{"compound": "BaVP", "space_group": "P4/nmm", "method": "r2SCAN+rVV10", "elastic constant C11 [GPa]": 72.7, "elastic constant C12 [GPa]": 33.2, "elastic constant C13 [GPa]": 13.5, "elastic constant C33 [GPa]": 50.0, "elastic constant C44 [GPa]": 3.7, "elastic constant C66 [GPa]": 45.7}
{"compound": "K3Ta2AsS11", "space_group": "Cc", "method": "r2SCAN", "elastic constant C46 [GPa]": -1.4}
{"compound": "SrLa7Cu3ZnO16", "space_group": "P1", "method": "r2SCAN", "elastic constant C11 [GPa]": 166, "elastic constant C12 [GPa]": 91.6, "elastic constant C13 [GPa]": 95.5, "elastic constant C22 [GPa]": 232, "elastic constant C23 [GPa]": 105, "elastic constant C33 [GPa]": 234}
{"compound": "ZrVO4", "space_group": "P2/c", "method": "r2SCAN+U", "elastic constant C11 [GPa]": 448, "elastic constant C12 [GPa]": 145, "elastic constant C13 [GPa]": 160, "elastic constant C22 [GPa]": 304, "elastic constant C23 [GPa]": 182, "elastic constant C33 [GPa]": 419}